When NbWCu2Al4 intermetallic in C222 (C222-ordered) is calculated with r2SCAN+SOC (remark: doubtful: it includes the strain energy of another functional's geometry), the total-energy difference E − E(ordered C2) is 1.070 meV/atom.